{"formula": "Hg3Zn5S6Se2", "sg": "P3m1", "case": "Au substituting for Hg (site 3 of 3), 1 in 9", "xc": "r2SCAN", "calculated energy of the lowest unoccupied state relative to the highest occupied state [eV]": 0.000}
{"formula": "NaMnSi2O6", "sg": "C2/c", "case": "Ni substituting for Mn, 1 in 4", "xc": "r2SCAN", "calculated energy of the lowest unoccupied state relative to the highest occupied state [eV]": 0.768}
{"formula": "As2 Ga1 In2 P1", "sg": "No. 6", "xc": "LDA", "calculated energy of the lowest unoccupied state relative to the highest occupied state [eV]": 0.000}
{"formula": "Bi1 Sb5 Se3 Te6", "sg": "No. 156", "case": "Se_i[0] defect, 45-atom simulation cell", "xc": "rev-vdW-DF2", "calculated energy of the lowest unoccupied state relative to the highest occupied state [eV]": 0.104}
{"formula": "ordered PbSn2Se2.5Te0.5", "sg": "No. 156", "case": "Pb_i[0] defect, 36-atom simulation cell", "xc": "LDA", "remark": "doubtful: a label or description may not fit the structure that was computed", "calculated energy of the lowest unoccupied state relative to the highest occupied state [eV]": 0.032}
{"formula": "Cs1 Sb1 Sn1", "sg": "No. 156", "case": "Te_Sb defect, on 1 of 9 sublattice sites", "xc": "PBEsol", "calculated energy of the lowest unoccupied state relative to the highest occupied state [eV]": 0.000}
{"formula": "VSe", "sg": "Cmcm", "case": "Mo substituting for V, 1 in 16", "xc": "HSE12", "calculated energy of the lowest unoccupied state relative to the highest occupied state [eV]": 1.829, "net magnetic moment of the simulation cell (spin only) [μB]": 1, "maximum spin magnetic moment on a single atom [μB]": 2.597}
{"formula": "ordered Hf0.75Ti0.25SSe", "sg": "No. 164", "case": "O_i[0] defect, 36-atom simulation cell", "xc": "PBEsol", "calculated energy of the lowest unoccupied state relative to the highest occupied state [eV]": 0.000}
{"formula": "As3 Cu1 O8", "sg": "No. 12", "case": "Hg_Cu defect, on 1 of 4 sublattice sites", "xc": "vdW-DF", "calculated energy of the lowest unoccupied state relative to the highest occupied state [eV]": 0.000}
{"formula": "W2S3Te", "sg": "P3m1", "xc": "HLE16", "calculated energy of the lowest unoccupied state relative to the highest occupied state [eV]": 0.000}
{"formula": "ordered Ga0.5Al0.5P0.5As0.5", "sg": "No. 25", "case": "Ga_As[0] defect, 32-atom simulation cell", "xc": "r2SCAN", "calculated energy of the lowest unoccupied state relative to the highest occupied state [eV]": 0.000}
{"formula": "Ge1 In2 O7 Si1", "sg": "No. 8", "case": "Pb_In defect, on 1 of 6 sublattice sites", "xc": "DD-r2SCANH", "calculated energy of the lowest unoccupied state relative to the highest occupied state [eV]": 2.240, "net magnetic moment of the simulation cell (spin only) [μB]": 1, "maximum spin magnetic moment on a single atom [μB]": 0.227}
{"formula": "Ga3 In4 Sb7", "sg": "No. 44", "case": "Ti_In defect (site 1 of 4), on 1 of 8 sublattice sites", "xc": "r2SCAN", "calculated energy of the lowest unoccupied state relative to the highest occupied state [eV]": 0.000}
{"formula": "ordered In0.75Ga0.25As0.75Sb0.25", "sg": "No. 6", "case": "Zn_In defect (next to 2 As and 2 Sb), on 1 of 12 sublattice sites", "xc": "HSE06", "calculated energy of the lowest unoccupied state relative to the highest occupied state [eV]": 0.000}
{"formula": "InGaAlP3", "sg": "Pm", "case": "Ge substituting for Ga (site 1 of 2), 1 in 4", "xc": "vdW-DF-cx", "calculated energy of the lowest unoccupied state relative to the highest occupied state [eV]": 0.000}
{"formula": "Al1 Ga5 P1 Sb5", "sg": "No. 1", "xc": "rVV10", "calculated energy of the lowest unoccupied state relative to the highest occupied state [eV]": 0.042}
{"formula": "ordered In0.375Ga0.25Al0.375P", "sg": "No. 6", "case": "V_P[0] defect (site 4 of 8), 32-atom simulation cell", "xc": "DD-PBE0", "calculated energy of the lowest unoccupied state relative to the highest occupied state [eV]": 0.000}
{"formula": "AgNO3", "sg": "R-3c", "case": "Hg substituting for Ag, 1 in 6", "xc": "PBE0", "calculated energy of the lowest unoccupied state relative to the highest occupied state [eV]": 1.727, "net magnetic moment of the simulation cell (spin only) [μB]": 1, "maximum spin magnetic moment on a single atom [μB]": 0.388}
{"formula": "ordered Sn0.375Si0.625", "sg": "No. 6", "case": "Bi_Sn defect (site 1 of 3), on 1 of 12 sublattice sites", "xc": "PBEsol", "calculated energy of the lowest unoccupied state relative to the highest occupied state [eV]": 0.000}
{"formula": "wolframite-type GaTaO4", "sg": "P2/c", "case": "Se substituting for Ga, 1 in 4", "xc": "B3PW91", "calculated energy of the lowest unoccupied state relative to the highest occupied state [eV]": 2.051, "net magnetic moment of the simulation cell (spin only) [μB]": 1}
{"formula": "Cu3 O8 V2", "sg": "No. 14", "case": "W_V defect, on 1 of 4 sublattice sites", "xc": "HSE06", "remark": "not the ground state", "calculated energy of the lowest unoccupied state relative to the highest occupied state [eV]": 0.202, "net magnetic moment of the simulation cell (spin only) [μB]": 5, "maximum spin magnetic moment on a single atom [μB]": 0.746}
{"formula": "Fe1 O6 Pb2 Ta1", "sg": "No. 38", "case": "V_O[0] defect (next to 2 Ta), 30-atom simulation cell", "xc": "vdW-DF", "remark": "not the ground state; doubtful: the moment doesn't fit the electron count, so bands are partly filled on this k-mesh", "calculated energy of the lowest unoccupied state relative to the highest occupied state [eV]": 0.000}
{"formula": "Ag1 P1 S1", "sg": "No. 62", "case": "Bi_S defect, on 1 of 8 sublattice sites", "xc": "HSE06", "calculated energy of the lowest unoccupied state relative to the highest occupied state [eV]": 0.000}
{"formula": "Sb2 Te1 Zn1", "sg": "No. 160", "case": "H_i[0] defect, 28-atom simulation cell", "xc": "HSE06+D3(BJ)", "calculated energy of the lowest unoccupied state relative to the highest occupied state [eV]": 0.000}
{"formula": "S4 Sn1 Te1", "sg": "No. 31", "case": "Ga_Te defect, on 1 of 4 sublattice sites", "xc": "HSE06+D3(BJ)", "calculated energy of the lowest unoccupied state relative to the highest occupied state [eV]": 0.000}
{"formula": "SC16 GaAs", "case": "N_As defect, on 1 of 16 sublattice sites", "xc": "HSE06", "calculated energy of the lowest unoccupied state relative to the highest occupied state [eV]": 0.000}
{"formula": "Al1 B2 Lu1 O6", "sg": "No. 148", "case": "Cl_O defect, on 1 of 24 sublattice sites", "xc": "PBE0-1/3", "calculated energy of the lowest unoccupied state relative to the highest occupied state [eV]": 4.189, "net magnetic moment of the simulation cell (spin only) [μB]": 1, "maximum spin magnetic moment on a single atom [μB]": 0.180}
{"formula": "Be1 Br3 Cs1", "sg": "No. 36", "case": "S_Br defect (next to 2 Be), on 1 of 18 sublattice sites", "xc": "DSH", "calculated energy of the lowest unoccupied state relative to the highest occupied state [eV]": 4.220, "net magnetic moment of the simulation cell (spin only) [μB]": 1, "maximum spin magnetic moment on a single atom [μB]": 0.528}
{"formula": "C1 Li1 O2", "sg": "No. 14", "case": "B_C defect, on 1 of 8 sublattice sites", "xc": "DD-RSH-CAM", "calculated energy of the lowest unoccupied state relative to the highest occupied state [eV]": 5.675, "net magnetic moment of the simulation cell (spin only) [μB]": 1, "maximum spin magnetic moment on a single atom [μB]": 0.225}
{"formula": "Pb3 Se4 Sn1", "sg": "No. 65", "xc": "LDA", "calculated energy of the lowest unoccupied state relative to the highest occupied state [eV]": 0.016}
{"formula": "As1 Mo1 Nb5 P7 Ta2", "sg": "No. 8", "case": "pair in the close arrangement", "xc": "HSE06", "calculated energy of the lowest unoccupied state relative to the highest occupied state [eV]": 0.000}
{"formula": "Hg2B23P10As10Sb5", "sg": "P1", "case": "middle pair", "xc": "HSE06", "calculated energy of the lowest unoccupied state relative to the highest occupied state [eV]": 0.096}